Computed values

Compound & Space group & Theory & Calculated energy gap [eV] \\
\hline
NbMo$_2$Te$_6$ & P$\bar{6}$m2, no. 187 & HSE06 & 0.00 \\